Computed values

transition-state theory on r2SCAN+rVV10 predicts that the reaction [C2H3O2]* + HfI4 → I* + [C2H3O2]HfI3 at a full inhibitor layer of acetic acid (bound by AcOH + OH* → C2H3O2* + H2O; 3.4 per nm²) on amorphous SiO<sub>2</sub> with 4.1×10¹⁴ OH/cm² (1.45 nm² cell, gas at 10 Pa) (remark: not checked against measurements; one patch of a glass that a learned potential made; the slab has a lower form; with estimated vibrations) has a log10(A / s⁻¹) for the reaction from the adsorbed state at 250 °C of 13.1 and a log k (base 10, k in s⁻¹) for the surface reaction from the adsorbed state at 250 °C of -6.6.